{"formula": "Ca3PClIBr", "sg": "Pmmm, #47", "xc": "WC", "remark": "doubtful: the cell and its end members may not have kept one structure", "energy of mixing from Ca3PClBr2 and Ca3PClI2 in the P4/mmm structure [meV/atom]": 4.147}